Simulation summary

According to DD-PBE0 on HSE06 geometries, a Sc-on-Hf substitution (Sc_Hf) in HfZrO4 (No. 7) (polar orthorhombic phase, Hf and Zr in alternate (001) planes, charge +1, spin 1, about C1 symmetry, nucleus: Sc with 7 O at 2.08 to 2.25 Å, part of the defect, 2.15 Å from the atom with the most spin) (remark: transition-metal guests' couplings missed their lab check; a lower, rearranged state exists) has an isotropic component of the ⁴⁵Sc hyperfine interaction of -11.6 MHz and a b(⁴⁵Sc) (where A∥ = a + 2b) of 0.41 MHz.